Computed values

With B3PW91, we obtain for Mn at the Cu position (Mn_Cu) in AsCuSe2 (No. 62) (dopant: Mn, 25%) (remark: doubtful: the moment doesn't fit the electron count, so bands are partly filled on this k-mesh) a theoretical highest occupied to lowest unoccupied eigenvalue gap of 0.000 eV, a total magnetic moment per cell of 4.5 μB and a maximum atom-resolved spin moment of 4.353 μB.
Calculations on a neutral native O interstitial (O_i) in Ba2O8SrV2 (No. 166) (26 atoms/cell) with r2SCAN0 yield a theoretical highest occupied to lowest unoccupied eigenvalue gap of 3.251 eV, a total magnetic moment per cell of 2 μB and a maximum atom-resolved spin moment of 1.293 μB.
With PBEsol, we obtain for TlCuZrSe3 (Cmcm) a theoretical highest occupied to lowest unoccupied eigenvalue gap of 0.180 eV.
Calculations on P at the Te position (P_Te) (3-fold site) in AgInTe3Zr (No. 2) (1/18 substitution) with PBEsol yield a theoretical highest occupied to lowest unoccupied eigenvalue gap of 0.000 eV.
Calculations on Bi at the Se position (Bi_Se) (site 6 of 6) in InSe3 (No. 1) (dopant: Bi, 2.78%) with rVV10 yield a theoretical highest occupied to lowest unoccupied eigenvalue gap of 0.000 eV.
With OFR2, we obtain for Ir at the Li position (Ir_Li) (3-fold site) in anticotunnite Li2O (dopant: Ir, 12.5%) a theoretical highest occupied to lowest unoccupied eigenvalue gap of 0.000 eV.
Calculations on ordered PdSe0.5S1.5 (No. 7) with optB88-vdW yield a theoretical highest occupied to lowest unoccupied eigenvalue gap of 0.000 eV.
With GW (G₀W₀@r2SCAN), we obtain for Bi at the Ca position (Bi_Ca) in CaCl3K (No. 63) (1/6 substitution) a theoretical highest occupied to lowest unoccupied eigenvalue gap of 3.040 eV.
Calculations on Fe substituting for Zn (site 2 of 3) in HgZn3Se2Te2 (R3m) (1 in 12) with r²SCAN (remark: doubtful: the run may have ended in a false, metastable or unconverged electronic or spin state) yield a theoretical highest occupied to lowest unoccupied eigenvalue gap of 0.000 eV.
Calculations on P at the S position (P_S) (next to 3 Sn) in HfS2Se2Sn (No. 12) (1/8 substitution) with mBEEF yield a theoretical highest occupied to lowest unoccupied eigenvalue gap of 0.000 eV.
Calculations on Ni at the Ge position (Ni_Ge) in α-PbO2-type GeO2 (No. 60) (1/8 substitution) with HSE06 yield a theoretical highest occupied to lowest unoccupied eigenvalue gap of 2.599 eV.
With HSE06, we obtain for Y substituting for Bi (6-fold site) in pilsenite (Bi4Te3) (R-3m) (1 in 16) a theoretical highest occupied to lowest unoccupied eigenvalue gap of 0.117 eV.
With TM, we obtain for stannite-type Cu2HgSe4Sn a theoretical highest occupied to lowest unoccupied eigenvalue gap of 0.000 eV.
Calculations on In3Al3As4Sb2 (Cm) with PBEsol yield a theoretical highest occupied to lowest unoccupied eigenvalue gap of 0.000 eV.
Calculations on Ba substituting for Ca in CaV2O5 (P21/m) (1 in 4) with GW (G₀W₀@r2SCAN) yield a theoretical highest occupied to lowest unoccupied eigenvalue gap of 2.545 eV.
Calculations on Bi at the Ni position (Bi_Ni) in H2NiC2N4 (No. 58) (1/4 substitution) with HSE06 yield a theoretical highest occupied to lowest unoccupied eigenvalue gap of 1.085 eV, a total magnetic moment per cell of 5 μB and a maximum atom-resolved spin moment of 1.704 μB.
Calculations on Mn at the W position (Mn_W) in h-O3W (No. 191) (dopant: Mn, 11.1%) with HISS yield a theoretical highest occupied to lowest unoccupied eigenvalue gap of 1.394 eV, a total magnetic moment per cell of 5 μB and a maximum atom-resolved spin moment of 2.577 μB.
Calculations on a neutral In-site vacancy (V_In) (site 8 of 8) in As2In8P3Sb3 (No. 8) (48 atoms/cell) with HSE06 (remark: doubtful: the moment doesn't fit the electron count, so bands are partly filled on this k-mesh) yield a theoretical highest occupied to lowest unoccupied eigenvalue gap of 0.000 eV, a total magnetic moment per cell of 1.5 μB and a maximum atom-resolved spin moment of 0.245 μB.
Calculations on a substitutional Ag atom (Ag_Se) in trigonal Se (No. 152) (dopant: Ag, 3.7%) with HSE06+D3(BJ) (remark: doubtful: a missing or small moment may come from starting with too little spin, or none) yield a theoretical highest occupied to lowest unoccupied eigenvalue gap of 0.000 eV.
With r2SCAN+rVV10, we obtain for vanadium at the Mo position in 2H-MoSe2 (No. 194) (dopant: V, 25%) a theoretical highest occupied to lowest unoccupied eigenvalue gap of 0.017 eV.
Calculations on Sn substituting for Sb (site 4 of 4) in Sb4Te3 (C2/m) (1 in 24) with BEEF-vdW yield a theoretical highest occupied to lowest unoccupied eigenvalue gap of 0.000 eV.
With LDA, we obtain for a neutral Al-site vacancy (V_Al) (site 1 of 3) in Al3In4Sb7 (No. 8) (42 atoms/cell) a theoretical highest occupied to lowest unoccupied eigenvalue gap of 0.000 eV and a theoretical largest energy gap near the Fermi level of 0.406 eV.
Calculations on S substituting for P in In4N2PAs (Pmm2) (1 in 4) with HSE06 yield a theoretical highest occupied to lowest unoccupied eigenvalue gap of 0.000 eV.
With AM05, we obtain for Ru substituting for Hf in HfGeO4 (I41/a) (1 in 4) a theoretical highest occupied to lowest unoccupied eigenvalue gap of 0.051 eV.